{"compound": "Ru", "space_group": "P6_3/mmc, hexagonal", "system": "C-Cl pair, with C interstitial and Cl substituting off-center for Ru,, 96-site cell, pair separation 2.46 Å, no common host neighbours, C with 5 and Cl with 3 Ru neighbours", "method": "DFT (r2SCAN)", "off-center displacement of Cl [Å]": 0.65}